DFT results

Compound	Space group	Theory	Remark	Result
Bi2FeAlO6	R3	BLYP	doubtful: it includes the strain energy of another functional's geometry	ΔHf -1.63 eV atom⁻¹
HfZrO4	Pmmn	r2SCAN+rVV10	-	volume per atom 11.1 Å^3/atom